Simulation summary

ordered Sn0.5Ge0.5Se [Pmn21] by DFT (LDA) (remark: doubtful) => electron effective mass 0.18 electron masses
Hf1 Ru4 Si4 Ta1 [P4/mmm] by WC => density of states within about 0.2 eV of the Fermi level 0.563 states/eV per atom
Si6 Ta1 Ti1 W1 [P2] by PET-OMat-S (machine-learned potential) => volume 14.1 Å³ per atom
Se1 Sn1 Te4 Zn4 [Cm] by DFT (LDA) (remark: doubtful) => formation energy -0.21 eV per atom